Calculated properties

Crystal, Theory, Remark, Energy difference E(surface bonds broken) − E(lowest intact form) [eV]
a 2-atom Ti cluster on α-cristobalite SiO2(101) with 2.4 OSiMe3 and 2.4 OH per nm², r2SCAN+rVV10, "this method missed its lab check; reactions weren't searched for, so a lower one may exist", -4.58
"Fe_4 on hydroxylated monoclinic HfO2(-111), terminal OH density 2.3 nm⁻², bridging OH density 2.3 nm⁻²", r2SCAN+rVV10, "this method missed its lab check; reactions weren't searched for, so a lower one may exist", -0.02
Re_4/ML-MoS2 (ML = monolayer), r2SCAN+rVV10, "this method missed its lab check; reactions weren't searched for, so a lower one may exist", -0.95
3-atom Fe cluster on TiN(111) capped by 1 ML O occupying the N sites of the following layer, r2SCAN+rVV10, "an idealized termination; this method missed its lab check; reactions weren't searched for, so a lower one may exist", -1.07
"a 6-atom Al cluster on Si(111), with one H on each top Si atom", r2SCAN+rVV10, "this method missed its lab check; reactions weren't searched for, so a lower one may exist", -2.98
"a 4-atom Pd cluster on W(110), with half a layer of O in threefold hollows (2×1)", r2SCAN+rVV10, "this method missed its lab check; reactions weren't searched for, so a lower one may exist", -1.65
supported Nb_2 cluster on the θ-TaN(0001) surface with a complete NH layer in the next N positions, PBEsol, "an idealized termination; the same calculation in r2SCAN+rVV10 missed its lab check; reactions weren't searched for, so a lower one may exist", -3.94